Simulation summary

LiSi$_3$As$_3$ in Cmc2$_1$, orthorhombic / r2SCAN+rVV10 / net moment: 0.00 μB per atom
Al$_4$ZnON$_4$ in Cmc2$_1$, orthorhombic / r2SCAN / net moment: 0.00 μB per atom
GaTlSi$_2$O$_6$ in P1, triclinic / r2SCAN / net moment: 0.00 μB per atom
NiCoFe$_2$ in Pmmm, orthorhombic / r2SCAN / net moment: 2.16 μB per atom
V$_2$HgO$_6$ in C2/m, monoclinic / r2SCANh / net moment: 0.00 μB per atom
Nb$_2$BaRa$_2$O$_8$ in C2/c, monoclinic / r2SCAN / net moment: 0.00 μB per atom
Cu2HgTiS4 in P-42m / r2SCAN / net moment: 0.00 μB per atom
chalcopyrite AlCuSe$_2$ / r2SCAN+rVV10 / net moment: 0.00 μB per atom
Fe4CoAlSi4 in P4mm / r2SCAN (remark: the magnetic order is undecided) / net moment: 0.04 μB per atom
VMnMgF$_6$ in P4$_2$nm, tetragonal / r2SCAN+U / net moment: 0.22 μB per atom
spinel Rh$_2$CoO$_4$ / r2SCAN+U / net moment: 0.00 μB per atom
full-Heusler BiAuSr$_2$ / r2SCAN+rVV10 / net moment: 0.00 μB per atom
BaCu2O4 in Cmmm / HSE06+D3 / net moment: 0.00 μB per atom
Zr$_2$Sc$_4$Si$_6$O$_{19}$N$_2$ in C2/m, monoclinic / r2SCAN / net moment: 0.00 μB per atom
Ag$_2$PdLi$_2$ in R$\bar{3}$m, rhombohedral / rev-vdW-DF2 / net moment: 0.00 μB per atom
Ti$_3$MnMg$_2$O$_8$ in P2$_1$3, cubic / r2SCAN / net moment: 0.00 μB per atom